Simulation summary

underdense amorphous InGaZnO₄ of density 5.24 g/cm³, In atom (bonded to 5 O; 3.05 Å from the defect) at interstitial H (charge -1; as a hydroxyl; nearest metals Zn at 2.3 Å, Zn at 2.6 Å, In at 2.9 Å, In at 3.0 Å and In at 3.3 Å) by r2SCAN meta-GGA (remark: such values missed their lab check, which had only other elements; a learned potential made the glass; metals trap two of the electrons, and in HSE06 such forms are almost never as stable as charge +1) → quadrupole coupling C_Q of ¹¹⁵In -226 MHz, field-gradient asymmetry η 0.62